Computed values

With r2SCAN, we obtain for Ga2O3 in R3m (-1.5% biaxial strain in the (0001) plane, other dimensions held) an E_strained − E_unstrained of 9.139 meV atom⁻¹ and an avg. in-plane stress (+ = tension) of -9.333 GPa.

With r2SCAN+D3(BJ), we obtain for ordered Ge0.5Si0.5C in P-4m2, no. 115 ((001) in-plane biaxial strain of +2.4%, no out-of-plane cell relaxation) an E_strained − E_unstrained of 19.04 meV atom⁻¹ and an avg. in-plane stress (+ = tension) of 11.10 GPa.